First-principles data

[DFT-PBEsol] Na2YKI5Br (P1): elastic Debye temperature θD = 108.0 K